Relaxed structures from a DFT study of an adatom of Cr on free-standing monolayer 1T-HfS2

They can include metastable forms and reference structures, such as a clean host or a free molecule. Learned potentials proposed many of the starting structures, and made any amorphous part.

A slab (CrHf36S72, charge +1, net moment 5 μB), relaxed in rev-vdW-DF2:
109
Lattice="21.7761 0 0 -10.888 18.8586 0 0 0 19" pbc="T T F"
S 1.82 1.049 7.607
S 19.956 1.048 7.609
S 5.462 1.058 7.613
S 9.075 1.052 7.628
S 12.703 1.051 7.629
S 16.315 1.058 7.616
S 0 4.184 7.616
S 3.636 4.187 7.619
S 7.263 4.189 7.628
S 10.889 4.19 7.634
S 14.514 4.189 7.629
S 18.141 4.187 7.62
S -1.817 7.331 7.607
S 1.817 7.331 7.607
S 5.45 7.331 7.616
S 9.077 7.331 7.628
S 12.7 7.33 7.628
S 16.327 7.33 7.616
S -3.632 10.475 7.606
S 0.001 10.477 7.603
S 3.633 10.476 7.607
S 7.265 10.473 7.619
S 10.888 10.456 7.613
S 14.512 10.473 7.618
S -5.449 13.623 7.613
S -1.815 13.623 7.606
S 1.816 13.623 7.607
S 5.45 13.623 7.615
S 9.075 13.615 7.607
S 12.701 13.615 7.606
S -7.255 16.767 7.606
S -3.629 16.77 7.618
S 0.001 16.77 7.616
S 3.63 16.77 7.62
S 7.256 16.768 7.609
S 10.889 16.763 7.64
Hf 0 0.048 9.013
Hf 3.68 0.027 9.024
Hf 18.097 0.029 9.027
Hf 10.888 12.514 9.023
Hf -3.622 12.568 9.05
Hf -9.031 15.691 9.011
Hf 9.031 15.69 9.013
Hf 7.279 -0.001 9.084
Hf 10.888 0.004 9.074
Hf 14.497 0 9.087
Hf 9.078 3.145 9.084
Hf 12.699 3.145 9.085
Hf -1.823 3.166 9.069
Hf 1.824 3.165 9.067
Hf 5.454 3.16 9.085
Hf 16.323 3.161 9.087
Hf -3.63 6.294 9.059
Hf 0.001 6.293 9.052
Hf 3.631 6.293 9.059
Hf 7.263 6.284 9.073
Hf 10.888 6.281 9.085
Hf 14.514 6.284 9.074
Hf -5.437 9.424 9.058
Hf -1.811 9.43 9.053
Hf 1.813 9.43 9.053
Hf 5.438 9.423 9.059
Hf 9.064 9.412 9.084
Hf 12.714 9.412 9.084
Hf -7.243 12.553 9.066
Hf 0 12.569 9.053
Hf 3.623 12.568 9.052
Hf 7.243 12.553 9.068
Hf -5.42 15.711 9.066
Hf -1.807 15.713 9.058
Hf 1.807 15.712 9.059
Hf 5.42 15.712 9.069
S 0.001 2.083 10.51
S 3.63 2.09 10.51
S 7.258 2.094 10.528
S 10.888 2.091 10.531
S 14.519 2.094 10.53
S 18.148 2.09 10.512
S -1.811 5.242 10.513
S 1.812 5.241 10.512
S 5.439 5.245 10.523
S 9.071 5.24 10.531
S 12.707 5.24 10.532
S 16.338 5.246 10.524
S -3.625 8.384 10.509
S 0 8.382 10.503
S 3.626 8.384 10.509
S 7.25 8.383 10.523
S 10.889 8.383 10.528
S 14.527 8.383 10.523
S -5.439 11.526 10.511
S -1.814 11.524 10.503
S 1.815 11.524 10.503
S 5.441 11.526 10.512
S 9.079 11.527 10.509
S 12.699 11.528 10.509
S 10.889 14.604 10.541
S -7.268 14.673 10.508
S -3.628 14.663 10.511
S 0 14.663 10.508
S 3.628 14.663 10.513
S 7.27 14.673 10.51
S -9.018 17.842 10.541
S -5.448 17.813 10.509
S -1.811 17.802 10.523
S 1.811 17.802 10.524
S 5.449 17.813 10.512
S 9.021 17.841 10.543
Cr 10.89 16.764 11.397

A slab (CrHf36S72, net moment 4 μB), relaxed in rev-vdW-DF2:
109
Lattice="21.7761 0 0 -10.888 18.8586 0 0 0 19" pbc="T T F"
S 16.318 1.047 7.639
S 19.96 1.046 7.63
S 14.514 4.187 7.645
S 18.148 4.186 7.648
S -1.817 7.333 7.649
S 12.698 7.334 7.646
S 16.33 7.334 7.641
S 10.881 10.466 7.642
S 9.058 13.623 7.643
S 12.701 13.619 7.634
S 7.254 16.747 7.641
S 9.069 1.048 7.664
S 12.7 1.045 7.651
S 1.821 1.052 7.655
S 5.452 1.051 7.656
S -0.002 4.184 7.658
S 3.632 4.187 7.663
S 7.257 4.187 7.663
S 10.884 4.189 7.655
S 1.815 7.333 7.653
S 5.444 7.333 7.655
S 9.07 7.333 7.652
S -3.633 10.477 7.651
S -0.001 10.477 7.654
S 3.629 10.477 7.656
S 7.258 10.477 7.656
S 14.513 10.481 7.651
S -5.451 13.621 7.663
S -1.816 13.621 7.656
S 1.814 13.62 7.657
S 5.444 13.62 7.655
S -7.251 16.765 7.657
S -3.631 16.767 7.666
S -0.002 16.763 7.657
S 3.628 16.762 7.655
S 10.875 16.755 7.692
Hf -0.002 0.045 9.057
Hf 3.667 0.022 9.085
Hf 7.272 0 9.126
Hf 10.894 0.006 9.106
Hf 14.517 -0.001 9.107
Hf 18.124 0.005 9.06
Hf 9.08 3.147 9.11
Hf 12.707 3.147 9.099
Hf 16.332 3.144 9.1
Hf 19.946 3.15 9.112
Hf 1.817 3.162 9.113
Hf 5.451 3.155 9.125
Hf -0.007 6.288 9.096
Hf 3.631 6.292 9.103
Hf 7.267 6.289 9.105
Hf 10.893 6.288 9.1
Hf 14.513 6.284 9.093
Hf 18.137 6.286 9.097
Hf -1.819 9.426 9.101
Hf 1.812 9.431 9.103
Hf 5.443 9.428 9.103
Hf 9.072 9.43 9.108
Hf 12.704 9.429 9.104
Hf 16.327 9.421 9.1
Hf -3.631 12.566 9.1
Hf 0 12.57 9.105
Hf 3.633 12.575 9.104
Hf 7.26 12.563 9.104
Hf 10.881 12.551 9.063
Hf 14.515 12.555 9.117
Hf -9.035 15.691 9.06
Hf -5.427 15.708 9.117
Hf -1.809 15.714 9.107
Hf 1.813 15.715 9.105
Hf 5.437 15.721 9.103
Hf 9.039 15.696 9.108
S 14.52 2.096 10.55
S 18.138 2.095 10.547
S 16.331 5.241 10.547
S -3.63 8.38 10.549
S -0.003 8.379 10.55
S 14.52 8.378 10.549
S -0.001 2.088 10.555
S 3.629 2.094 10.559
S 7.261 2.098 10.566
S 10.893 2.096 10.557
S -1.817 5.239 10.554
S 1.811 5.243 10.557
S 5.442 5.245 10.562
S 9.076 5.242 10.557
S 12.706 5.24 10.552
S 3.627 8.383 10.554
S 7.256 8.382 10.555
S 10.889 8.383 10.552
S -5.444 11.522 10.558
S -1.817 11.522 10.552
S 1.814 11.524 10.554
S 5.445 11.525 10.556
S 9.08 11.524 10.557
S 12.697 11.518 10.551
S 10.902 14.591 10.592
S -7.266 14.671 10.559
S -3.628 14.662 10.561
S 0.001 14.665 10.557
S 3.631 14.668 10.556
S 7.258 14.668 10.569
S -9.026 17.839 10.599
S -5.446 17.813 10.561
S -1.809 17.807 10.565
S 1.815 17.809 10.555
S 5.447 17.818 10.555
S 9.014 17.863 10.589
Cr 10.872 16.754 11.37

A slab (CrHf36S72, charge -1, net moment 3 μB), relaxed in rev-vdW-DF2:
109
Lattice="21.7761 0 0 -10.888 18.8586 0 0 0 19" pbc="T T F"
S 5.44 1.045 7.673
S 9.069 1.043 7.672
S 12.707 1.043 7.672
S 16.336 1.046 7.674
S 1.806 1.056 7.677
S 19.97 1.056 7.677
S 0 4.185 7.697
S 3.622 4.188 7.686
S 7.253 4.189 7.671
S 10.888 4.191 7.668
S 14.523 4.189 7.672
S 18.154 4.188 7.687
S -1.814 7.332 7.689
S 1.813 7.332 7.689
S 5.439 7.337 7.677
S 9.072 7.34 7.671
S 12.704 7.34 7.671
S 16.337 7.337 7.678
S -3.63 10.479 7.689
S 0 10.477 7.689
S 3.63 10.479 7.689
S 7.258 10.485 7.686
S 10.889 10.482 7.673
S 14.519 10.485 7.687
S -5.449 13.623 7.698
S -1.817 13.62 7.69
S 1.817 13.62 7.69
S 5.449 13.623 7.697
S 9.062 13.624 7.677
S 12.715 13.623 7.676
S -7.255 16.751 7.677
S -3.635 16.758 7.687
S 0 16.757 7.679
S 3.635 16.759 7.687
S 7.256 16.751 7.677
S 10.888 16.763 7.744
Hf 0 0.033 9.147
Hf 10.888 0.007 9.122
Hf 5.434 3.13 9.13
Hf 9.069 3.141 9.112
Hf 12.706 3.141 9.113
Hf 16.342 3.131 9.131
Hf 0 6.276 9.139
Hf 3.636 6.281 9.137
Hf 7.264 6.283 9.12
Hf 10.888 6.29 9.112
Hf 14.511 6.283 9.121
Hf 18.14 6.281 9.137
Hf -1.817 9.428 9.139
Hf 1.817 9.428 9.138
Hf 5.452 9.426 9.137
Hf 9.079 9.445 9.131
Hf 12.697 9.444 9.131
Hf 16.324 9.426 9.137
Hf -3.638 12.577 9.14
Hf 0 12.575 9.139
Hf 3.638 12.577 9.139
Hf 10.889 12.588 9.112
Hf -9.045 15.699 9.147
Hf -1.816 15.723 9.138
Hf 1.816 15.723 9.138
Hf 9.044 15.699 9.147
Hf -7.272 18.85 9.113
Hf -3.645 18.856 9.131
Hf 3.645 18.856 9.132
Hf 7.271 18.851 9.112
Hf 1.823 3.135 9.15
Hf 19.953 3.135 9.15
Hf 7.27 12.569 9.15
Hf 14.506 12.57 9.15
Hf -5.447 15.727 9.151
Hf 5.447 15.726 9.151
S -0.001 2.1 10.613
S 3.64 2.098 10.596
S 7.26 2.097 10.575
S 10.888 2.098 10.571
S 14.516 2.097 10.575
S 18.136 2.098 10.596
S -1.817 5.241 10.594
S 1.816 5.241 10.593
S 5.448 5.24 10.578
S 9.075 5.237 10.57
S 12.7 5.237 10.571
S 16.328 5.24 10.579
S -3.63 8.381 10.587
S 0 8.382 10.587
S 3.63 8.381 10.587
S 7.26 8.377 10.578
S 10.888 8.38 10.575
S 14.516 8.377 10.579
S -5.443 11.522 10.594
S -1.814 11.524 10.588
S 1.814 11.524 10.587
S 5.443 11.522 10.594
S 9.076 11.515 10.596
S 12.699 11.515 10.596
S 10.887 14.593 10.646
S -7.255 14.665 10.614
S -3.626 14.668 10.594
S 0 14.668 10.588
S 3.627 14.668 10.594
S 7.255 14.665 10.613
S -9.009 17.849 10.647
S -5.437 17.819 10.596
S -1.812 17.814 10.58
S 1.812 17.814 10.58
S 5.437 17.819 10.596
S 9.008 17.848 10.646
Cr 10.888 16.765 11.332

A slab (CrHf36S72, charge -2, net moment 2 μB), relaxed in rev-vdW-DF2:
109
Lattice="21.7761 0 0 -10.888 18.8586 0 0 0 19" pbc="T T F"
S 5.433 1.042 7.706
S 9.068 1.042 7.709
S 12.708 1.042 7.709
S 16.343 1.042 7.706
S 1.809 1.052 7.707
S 19.968 1.052 7.707
S 0 4.186 7.739
S 3.617 4.188 7.726
S 7.251 4.189 7.71
S 10.888 4.191 7.704
S 14.525 4.189 7.709
S 18.159 4.188 7.725
S -1.811 7.333 7.742
S 1.811 7.333 7.742
S 5.434 7.339 7.724
S 9.07 7.341 7.709
S 12.705 7.341 7.709
S 16.342 7.34 7.724
S -3.628 10.481 7.742
S 0 10.477 7.747
S 3.628 10.481 7.742
S 7.255 10.489 7.726
S 10.888 10.489 7.706
S 14.521 10.489 7.725
S -5.449 13.623 7.739
S -1.817 13.617 7.743
S 1.817 13.617 7.743
S 5.449 13.623 7.739
S 9.067 13.623 7.707
S 12.709 13.623 7.707
S -7.258 16.756 7.708
S -3.638 16.754 7.726
S 0 16.752 7.724
S 3.638 16.754 7.726
S 7.259 16.756 7.708
S 10.888 16.763 7.655
Hf 9.064 3.138 9.146
Hf 12.711 3.138 9.146
Hf 10.888 6.297 9.146
Hf 10.888 0.002 9.157
Hf 1.807 3.101 9.186
Hf 5.421 3.116 9.162
Hf 16.355 3.116 9.162
Hf 19.969 3.101 9.186
Hf 0 6.265 9.196
Hf 3.633 6.27 9.186
Hf 7.261 6.285 9.157
Hf 14.515 6.285 9.156
Hf 18.143 6.27 9.185
Hf -1.821 9.426 9.194
Hf 1.821 9.426 9.194
Hf 5.46 9.435 9.186
Hf 16.316 9.435 9.185
Hf 9.085 9.463 9.162
Hf 12.691 9.463 9.162
Hf -3.648 12.583 9.196
Hf 0 12.58 9.195
Hf 3.648 12.583 9.196
Hf 7.292 12.6 9.187
Hf 10.888 12.625 9.159
Hf 14.484 12.6 9.186
Hf -5.485 15.73 9.187
Hf -1.827 15.727 9.186
Hf 1.827 15.727 9.186
Hf 5.485 15.73 9.187
Hf 9.113 15.738 9.176
Hf 12.663 15.739 9.176
Hf -7.305 18.832 9.159
Hf 7.305 18.832 9.159
Hf 10.888 18.813 9.176
Hf -3.664 18.852 9.162
Hf 3.664 18.852 9.162
S 0 2.072 10.65
S 3.635 2.097 10.636
S 7.258 2.095 10.612
S 10.888 2.099 10.604
S 14.519 2.095 10.611
S 18.141 2.098 10.635
S -1.817 5.229 10.636
S 1.817 5.229 10.636
S 5.452 5.234 10.618
S 9.077 5.237 10.604
S 12.699 5.237 10.604
S 16.324 5.234 10.617
S -3.635 8.378 10.634
S 0 8.379 10.641
S 3.636 8.378 10.635
S 7.266 8.377 10.618
S 10.888 8.383 10.611
S 14.51 8.377 10.617
S -5.454 11.527 10.636
S -1.817 11.526 10.641
S 1.817 11.526 10.641
S 5.454 11.527 10.636
S 9.075 11.518 10.636
S 12.701 11.518 10.636
S -3.636 14.675 10.637
S 0 14.675 10.635
S 3.637 14.675 10.637
S 7.279 14.68 10.65
S -5.439 17.815 10.636
S -1.815 17.82 10.618
S 1.815 17.82 10.618
S 5.439 17.816 10.635
S 10.888 14.594 10.695
S -7.279 14.679 10.65
S -9.01 17.848 10.695
S 9.009 17.849 10.695
Cr 10.888 16.764 11.345
